First-principles data

Crystal, Space group, Case, Functional, Theoretical bandgap energy [eV]
ordered Ga0.5Al0.25In0.25Te0.375Se0.125S0.5, "Cm, #8", -, r²SCAN+D3(BJ), 0.92
In3Bi3SeS7, Cm, -, v2-sregTM, 0.00
FeCoNi, -, "thin film exposing the (001) face, thickness ≈ 11 Å, indices referred to the ordered cell, Al substituted for the outermost Fe", r2SCAN, 0.00
Mg3Sc3Pd2Au, -, "thin film exposing the (10-10) face, roughly 12 angstroms thick, using the ordered phase's crystallographic axes", HSE06, 0.00
silver thioarsenate (100) surface, "Pmn21, #31", 15.5 Å slab, LDA, 0.96
Rb2PtC6N6, "P-31m, #162", -, HSE06, 7.29
Sc2W2C3 (001) surface, "C2/m, #12", 15.5 Å slab, HSE06, 0.00
FrZnAs, P-6m2, "(11-20) surface, 4.2 Å film", PBEsol, 1.19
ordered Ga0.5Al0.5As0.25Sb0.75 (010) surface, "Cm, #8", 10.7 Å slab, rMS-RPBEl, 0.69
ordered GaP0.2As0.6Sb0.2 (010) surface, "Cm, #8", 6.0 Å slab, HISS+SOC, 0.94
lithium cadmium borate, "P-1, #2", -, HISS+SOC, 5.18
Rb2InBiBr5Cl, "P1, #1", -, HSE06, 2.37
Hf2CrSi2, "P4/mbm, #127", -, optB86b-vdW, 0.00
scandium(III) telluride, "R-3, #148", -, LDA, 0.20
SnPbSeTe, "C2, #5", -, r²SCAN+rVV10+SOC, 0.00
ordered Cs0.5K0.5MgAs, "P4mm, #99", -, mBJ, 2.32